S_As at the (111) CTB in GaAs (F-43m) (rotational twin, charge state +1) was studied in r²SCAN (VASP) (remark: not checked against measurements; uncertain by about 0.005 eV from the potential step across the fault), where its dopant segregation energy at the site closest to the fault plane, taken from the side of the polar fault with the lower dopant energy, negative values meaning segregation is favored equals -0.020 eV.